DFT results

[PET-OMat-S (machine-learned potential)] ordered CeMnSi0.75Ge0.25 (No. 107): ΔHf = -0.51 eV/atom
[r²SCAN] lithium strontium rhodium fluoride (LiSrRhF6) (No. 149): ΔHf = -2.94 eV/atom
[WC] hafnium titanium nitride (HfTiN) (No. 129): ΔHf = -1.51 eV/atom
[mBEEF] zirconium vanadium iodide (ZrVI6) (No. 162) (remark: not the ground state; doubtful: it includes the strain energy of another functional's geometry): ΔHf = -1.09 eV/atom
[rVV10] Ba4Cl3FAt4 (I-42m): ΔHf = -2.48 eV/atom
[r²SCAN] B2Al2N3As (No. 35): ΔHf = -0.41 eV/atom
[AM05] ordered Co2Hf0.5Zr0.5Ge2 (No. 65) (remark: doubtful: it includes the strain energy of another functional's geometry): ΔHf = -0.49 eV/atom
[PET-MAD-S 1.6 (machine-learned potential)] Li2NaZnF6 (I4/m): ΔHf = -2.50 eV/atom
[SCAN] PtAuZn intermetallic (No. 107): ΔHf = -0.33 eV/atom
[GGA-PBEsol] NaBaLaCl6 (P3): ΔHf = -2.42 eV/atom
[GGA-PBEsol] thallium zinc rhodium iodide (TlZnRhI6) (No. 149): ΔHf = -0.59 eV/atom
[r2SCAN+rVV10] LaAg2Al3 intermetallic (No. 191): ΔHf = -0.41 eV/atom